First-principles data

Compound; Symmetry; Case; Method; Remark; Result
HfZrO4; Pc; Mg on Hf's site, polar orthorhombic phase, Hf and Zr in alternate (001) planes, charge -1, spin 1/2, about C1 symmetry, nucleus: Hf with 7 O at 2.03 to 2.26 Å, 2.26 Å from the atom with the most spin; HSE06; the isotropic part lacks core polarization; "¹⁷⁷Hf A-tensor eigenvalue of smallest magnitude -14.2 MHz; ¹⁷⁷Hf HFC principal value Aii (second largest in magnitude) -15.2 MHz; ¹⁷⁷Hf HFC principal value Aii (greatest in magnitude) -16.8 MHz"
atomic oxygen adsorbed on iridium (111) with oxygen preadsorbed at 5.0 atoms/nm²; -; 1.61 nm² cell; optB88-vdW//rev-vdW-DF2; "the same calculation in rev-vdW-DF2 missed its lab check on clean surfaces; the clean surface's cell may differ in width"; change in adsorption energy relative to the clean surface (positive = weaker binding) 0.33 eV
Cl atom loss on electron ionization of gaseous Si(SiCl3)Cl leaving a rearranged Si(SiCl3)⁺ cation and 2 free electrons; -; -; B2GP-PLYP-D3(BJ)//ωB97X-D3(BJ); not checked against measurements; thermodynamic threshold (T = 0 K) 11.51 eV
rhombohedral AlLaO3; -; Pt interstitial defect; DD-RSH-CAM; "not converged with the cell's size; a lower state may be missing; spin-orbit coupling matters here, and is left out; less sure for a partly filled d or f shell; r2SCAN misplaces the host's 4f levels; the carriers may be the host's own; a charge may not be stable; the host's gap may be too wide; this method missed its lab check"; "(3+/2+) thermodynamic transition level above the valence band edge 0.50 eV; (3+/2+) thermodynamic transition level below the conduction band edge 5.89 eV"
Σ5 (430)/(100)[001] asymmetric tilt grain boundary in CsCl-type IrAl; -; -; LAK + Landauer transport; "the same calculation in r2SCAN missed its lab check on pure metals' clean boundaries; may not be converged"; "area-normalized resistance 9.15 fΩ m²; ⟨R⟩ for electrons impinging from the (430) grain 71.9 %; ⟨R⟩ for electrons impinging from the (100) grain 72.9 %; areal Landauer conductance 0.07912 ×10¹⁵ S/m²"
complex formed between MoCl5 and Si(CH3)(OSiH3)3 in the gas phase before they react to yield Mo(CH3)Cl4 and SiCl(OSiH3)3; -; "doublet; second reactant: a molecular model of a methyl; surface modeled: a low-k organosilicate"; ωB97M-V//ωB97X-D3(BJ); not checked against measurements; ΔH_298 with respect to the isolated reactants -40.5 kJ/mol
Si2ON2; Cmc21; interstitial Li; r²SCAN; this charge state isn't settled; "QTAIM charge of the Li atom with the defect in the +1 charge state 0.92 e; QTAIM charge of the Li atom with the defect in the -1 charge state 0.89 e; QTAIM charge of the Li atom with the defect in the -3 charge state 0.90 e"
clean (111) surface of copper; -; "reaction [C6H5S]* + HfCl4 → Cl* + [C6H5S]HfCl3 at a full inhibitor layer of benzenethiol (bound by PhSH → C6H5S* + ½ H2; 5.4 per nm²), less one molecule per cell,, 1.48 nm² cell, gas at 10 Pa"; transition-state theory on optB88-vdW//r²SCAN+rVV10; "not checked against measurements; from a constrained structure, not a true saddle; the products lie above the transition state; the top may be a constrained point on the way into the layer; with estimated vibrations"; "log10 of the site-normalized net reaction rate in s⁻¹ at 150 °C, with competing channels neglected -9.0; log10 of the site-normalized net reaction rate in s⁻¹ at 250 °C, with competing channels neglected -7.3; log10 of the site-normalized net reaction rate in s⁻¹ at 350 °C, with competing channels neglected -6.1"